Calculated properties

HSE predicts that interstitial O near the interface of SiO2 on Si0.75Ge0.25(001) strained to Si (1.9 Å into the amorphous SiO2 from interface 1, bonded to 1 Ge + 2 Si at charge +1, bonded to 2 Si at charge -2) (remark: one site in one model; one charge is only metastable; its depth differs with its charge; this method missed its lab check) has an ε(+1/0) − E$_{VBM}$, Si$_{0.75}$Ge$_{0.25}$ of -1.58 eV, a (+1/0) charge transition level below the CBM of Si$_{0.75}$Ge$_{0.25}$ of 2.49 eV, a +1/0 CTL referenced to the VBM of amorphous SiO$_2$ of 2.28 eV and a trap depth below the conduction band of amorphous SiO$_2$, +1/0 transition of 5.19 eV.

r²SCAN gives a Si vacancy near the interface of pseudomorphic Si$_{0.75}$Ge$_{0.25}$ on Si(001) (at a depth of 3.4 Å in the Si from interface 1) (remark: one site in one model; one charge is only metastable; a nearby site is lower; a lower state of another sort isn't counted; the same calculation in HSE06 missed its lab check) an ε(+1/0) − E$_{VBM}$, Si$_{0.75}$Ge$_{0.25}$ of -0.16 eV.